First-principles data

1. (001)-oriented anatase TiO2/GeO2 superlattice, period of 2 + 2 cation planes, relaxed to zero stress: HSE06 on r2SCAN+rVV10 geometries (remark: not checked against measurements) energy relative to 0.5 anatase TiO2 + 0.5 rutile GeO2 137.5 meV per formula unit